Simulation summary

Task: estimate the PBEsol result for L12 NbRu3 (Pm-3m).
Answer: density of states within about 0.2 eV of the Fermi energy 1.091 states/eV per atom and ⟨v_F⟩ 4.969 10⁵ m/s

Task: estimate the LDA result for PtSnTe4 (P2/m, monoclinic).
Answer: density of states within about 0.2 eV of the Fermi energy 0.402 states/eV per atom

Task: estimate the r²SCAN result for Cu4In3Sn (Pmm2, orthorhombic) (-1.2% strain applied along the [001] axis).
Answer: density of states within about 0.2 eV of the Fermi energy 0.314 states/eV per atom and σ (uniaxial, tension positive) -1.368 GPa

Q: What does PBEsol give for CrN3TiZr (P3m1, trigonal) (keeping the ZrTiMoN3 lattice)?
A: The density of states within about 0.2 eV of the Fermi energy is 0.406 states/eV per atom, the spin polarisation of the electronic states near the Fermi level is 3.34 % and the maximum spin magnetic moment on a single atom is 2.030 μ_B.

Task: estimate the vdW-DF result for I2SSi (C2/m, monoclinic).
Answer: density of states within about 0.2 eV of the Fermi energy 0.552 states/eV per atom

Q: What does PBE give for MoN2Ti (P-6m2, hexagonal) (at 9 GPa)?
A: The density of states within about 0.2 eV of the Fermi energy is 0.343 states/eV per atom and the ⟨v_F⟩ is 2.083 10⁵ m/s.

Task: estimate the PBE result for beta-Sn (I41/amd, tetragonal) (+2% (001) biaxial strain).
Answer: density of states within about 0.2 eV of the Fermi energy 0.525 states/eV per atom, ⟨v_F⟩ 12.10 10⁵ m/s and mean in-plane stress σ_∥ (positive = tensile) 1.723 GPa

Q: What does vdW-DF-cx give for LiS6Ti3 (P-3m1, trigonal) (+3% (0001) biaxial strain)?
A: The density of states within about 0.2 eV of the Fermi energy is 0.446 states/eV per atom.